Simulation summary

intermetallic Ta2Ag3Pd (Pm, No. 6) / r2SCAN (remark: doubtful: the reference from which the result counts may be unsound) / mixing energy relative to TaPd2 and TaAg2 in the Cmcm structure: -8.109 meV/atom
TaAgPd (Ama2) / HSE06 (remark: doubtful) / mixing energy relative to TaPd2 and TaAg2 in the Cmcm structure: -5.195 meV/atom